Simulation summary

Crystal & Space group & Theory & Result \\
\hline
trigonal GaBa$_3$Sb$_2$O$_9$ & #164 & r2SCAN & spectral position of the reflectivity minimum 550 nm; reflectance at the dip 4 % \\
monoclinic PtRh$_6$Mo$_3$ & #11 & r2SCAN & formation enthalpy -0.23 eV/atom \\
monoclinic Sn$_2$Cd$_2$Sb$_3$P & #5 & r2SCAN+rVV10 & bulk modulus under hydrostatic loading 49.0 GPa \\
Dy2AlGe2 & P4/mbm & r2SCAN & incompressibility 87 GPa \\
HfPd3 & R-3m & r2SCAN & total DOS at the Fermi energy calculated with SOC 0.27 per eV per atom \\
orthorhombic KF$_3$ & #19 & r2SCAN + spin-orbit coupling & spin splitting ΔE$_{VB}$ 0.00 meV; CB spin splitting 0.00 meV \\
tetragonal AgCuLa$_4$ & #123 & r2SCAN & real relative permittivity (n² − k²) at 633 nm -8.7; imaginary relative permittivity (2nk) at 633 nm 20 \\
tetragonal Ni$_3$S$_2$ & #113 & r2SCAN & average Ni Bader charge 0.44 e; average S Bader charge -0.66 e \\
PtIn & P63/mmc & r2SCAN & DOS(E$_F$) 0.30 per eV per atom \\
monoclinic Ni$_2$CaO$_4$ & #15 & r2SCAN+U & energy offset ΔE to the next same-spin valence band 0.05 eV \\
Ta4Ru5Ge & P4/mmm & r2SCAN & average interband ε₂ between 800 and 2500 nm 36 \\
orthorhombic BiTi$_6$Sb & #38 & r2SCAN & 5s-projected electron count per Sb site in the occupied bands 1.5; antimony 5s band centre (filled states only, Fermi level at zero) -10.71 eV; 5p-projected electron count per Sb site in the occupied bands 3.8; antimony 5p band centre (filled states only, Fermi level at zero) -4.14 eV \\
C11H14AuCl4NOS & P-1 & r2SCAN+rVV10 & energy separation between the two highest valence bands 0.00 eV \\
Sc3Ru2PtGa3 & P-62m & r2SCAN & incompressibility 136 GPa \\
orthorhombic Ca$_2$CsBr$_5$ & #71 & r2SCAN + spin-orbit coupling & spin splitting ΔE$_{VB}$ 0.00 meV; VB spin-splitting coefficient α 0.00 eV Å; CB spin splitting 0.00 meV; spin-splitting coefficient α for conduction electrons 0.00 eV Å \\
monoclinic Ag$_2$CuSr$_6$ & #12 & r2SCAN & Drude plasma frequency 2.76 eV; root mean square (RMS) electron velocity on the Fermi surface 4.16 ×10⁵ m/s; ρλ 28.5 ×10⁻¹⁶ Ω m²; minimum plasma frequency 2.60 eV; highest plasma frequency ω$_p$ in any direction 3.00 eV; resistivity–mean free path product along the best axis 24.6 ×10⁻¹⁶ Ω m² \\